Task: estimate the r²SCAN on HSE06 geometries result for a Te dopant on an O site in m-zirconium dioxide (charge -1, spin 1/2, on the O site with 3 Zr at a mean 2.09 Å, about C1 symmetry, nucleus: Zr with 7 O at 2.04 to 2.39 Å and 1 Te at 3.41 Å, 4.12 Å from the atom with the most spin) (remark: hardly checked against measurements for such a metal; the orbital term is left out, and may be large; the isotropic part lacks core polarization; in a test radical the isotropic part was over 25% off the all-electron value).
Answer: axial hyperfine parameter b of ⁹¹Zr (defined by A∥ = a + 2b) 0.95 MHz

Q: What does DD-PBE0 on HSE06 geometries give for a pair made of a Zr dopant on a Si site and an interstitial Na atom in α-quartz silicon dioxide (charge 0, spin 1/2, about C1 symmetry, nucleus: Zr with 4 O at 1.97 to 2.06 Å, part of the defect and with the most spin) (remark: hardly checked against measurements for such a metal; this charge is never the stable one; the orbital term is left out, and may be large; the isotropic part lacks core polarization)?
A: The axial hyperfine parameter b of ⁹¹Zr (defined by A∥ = a + 2b) is 13.3 MHz.

Task: estimate the DD-PBE0 on HSE06 geometries result for a pair made of a La dopant on a Zr site and an interstitial H atom in zircon-type ZrSiO4 (charge +2, spin 1, about C1 symmetry, nucleus: Zr with 8 O at 2.05 to 2.31 Å, 8.31 Å from the atom with the most spin) (remark: the defect's images may have set the spin's place; the isotropic part lacks core polarization).
Answer: axial hyperfine parameter b of ⁹¹Zr (defined by A∥ = a + 2b) -0.23 MHz

Q: What does HSE06 give for Mg on Al's site next to Zr on Al's site in wurtzite AlN (space group P63mc) (charge +1, spin 1/2, about Cs symmetry, nucleus: Zr with 5 N at 2.03 to 2.91 Å, part of the defect, 5.03 Å from the atom with the most spin) (remark: rough, as it's sensitive to the k-mesh; the isotropic part lacks core polarization)?
A: The axial hyperfine parameter b of ⁹¹Zr (defined by A∥ = a + 2b) is -0.78 MHz.

Task: estimate the HSE06 result for a pair made of a Zr dopant on a La site and a vacant O site in hexagonal lanthana (charge -2, spin 3/2, on the O site with 4 La at a mean 2.39 Å, about C3v symmetry, nucleus: Zr with 3 O at 2.06 Å, part of the defect, 3.42 Å from the atom with the most spin) (remark: hardly checked against measurements for such a metal; the isotropic part lacks core polarization).
Answer: axial hyperfine parameter b of ⁹¹Zr (defined by A∥ = a + 2b) -1.72 MHz

Q: What does DD-PBE0 on HSE06 geometries give for Mg on In's site next to Zr on In's site in bixbyite In2O3 (space group Ia-3) (charge +1, spin 1/2, on the In site with 6 O at a mean 2.18 Å and the In site with 6 O at a mean 2.19 Å, about C1 symmetry, nucleus: Zr with 6 O at 2.05 to 2.20 Å, part of the defect, 4.98 Å from the atom with the most spin) (remark: the isotropic part lacks core polarization)?
A: The axial hyperfine parameter b of ⁹¹Zr (defined by A∥ = a + 2b) is -0.10 MHz.

Task: estimate the r²SCAN on HSE06 geometries result for a pair made of a C dopant on an O site and a C dopant on an O site in HZO (space group Pc) (polar orthorhombic phase, Hf and Zr in alternate (001) planes, charge +1, spin 1/2, on the O site with 2 Hf and 2 Zr at a mean 2.19 Å and the O site with 2 Hf and 2 Zr at a mean 2.19 Å, about C1 symmetry, nucleus: Zr with 6 O at 1.97 to 2.43 Å and 2 C at 2.28 to 2.32 Å, 2.28 Å from the atom with the most spin) (remark: hardly checked against measurements for such a metal; this charge is never the stable one; the orbital term is left out, and may be large; the isotropic part lacks core polarization; in a test radical the isotropic part was over 25% off the all-electron value).
Answer: axial hyperfine parameter b of ⁹¹Zr (defined by A∥ = a + 2b) -6.13 MHz

Q: What does PBEsol on HSE06 geometries give for a pair made of a Lu dopant on a Hf site and a Zr dopant on a Hf site in monoclinic hafnia (charge +1, spin 1, about C1 symmetry, nucleus: Zr with 7 O at 2.07 to 2.18 Å, part of the defect, 3.69 Å from the atom with the most spin) (remark: the isotropic part lacks core polarization)?
A: The axial hyperfine parameter b of ⁹¹Zr (defined by A∥ = a + 2b) is -0.24 MHz.

Q: What does PBEsol on HSE06 geometries give for Zr on Mg's site in MgO (space group Fm-3m) (charge +1, spin 1/2, about D4h symmetry, nucleus: Zr with 6 O at 2.10 to 2.18 Å, part of the defect and with the most spin) (remark: hardly checked against measurements for such a metal; the orbital term is left out, and may be large; the isotropic part lacks core polarization)?
A: The axial hyperfine parameter b of ⁹¹Zr (defined by A∥ = a + 2b) is 25.2 MHz.

Q: What does PBEsol on HSE06 geometries give for a pair made of an Y dopant on an Al site and a Zr dopant on an Al site in alpha-aluminum oxide (charge -1, spin 1, about C1 symmetry, nucleus: Zr with 6 O at 2.09 to 2.22 Å, part of the defect and with the most spin) (remark: hardly checked against measurements for such a metal; the orbital term is left out, and may be large; the isotropic part lacks core polarization)?
A: The axial hyperfine parameter b of ⁹¹Zr (defined by A∥ = a + 2b) is -12.3 MHz.